compound & symmetry & system & method & remark & result \\
\hline
rock salt MgO & - & B_Mg defect, charge 0, spin 1/2, about C3v symmetry, nucleus: Mg with 6 O at 2.05 to 2.38 Å, 3.89 Å from the atom with the most spin, mean of 3 alike & PBEsol on HSE06 geometries & - & magnesium-25 quadrupole coupling constant eQV_zz/h 7.66 MHz; Voronoi spin population of the atom 0.009 electrons \\
alpha-quartz SiO₂ & P3₂21, no. 154 & Mg_Si-V_O complex, charge -1, spin 1/2, about C1 symmetry, nucleus: Mg with 3 O at 1.82 to 1.85 Å, part of the defect, 3.22 Å from the atom with the most spin & r2SCAN on HSE06 geometries & - & magnesium-25 quadrupole coupling constant eQV_zz/h 31.5 MHz; Voronoi spin population of the atom 0.082 electrons \\
4H-SiC & - & Mg_Si-Hᵢ complex, 4H polytype, charge 0, spin 1/2, on the quasi-cubic site of Si, about C1 symmetry, nucleus: Mg with 1 H at 1.75 Å and 5 C at 2.00 to 2.60 Å, part of the defect, 2.07 Å from the atom with the most spin & DD-PBE0 on HSE06 geometries & the sign means little, as η is near 1 & magnesium-25 quadrupole coupling constant eQV_zz/h -21.8 MHz \\
cassiterite (SnO₂) & - & Mg_Sn defect, charge -1, spin 1/2, about Cs symmetry, nucleus: Mg with 6 O at 2.02 to 2.20 Å, part of the defect, 2.2 Å from the atom with the most spin & DD-PBE0 on HSE06 geometries & - & magnesium-25 quadrupole coupling constant eQV_zz/h 4.90 MHz; Voronoi spin population of the atom -0.004 electrons \\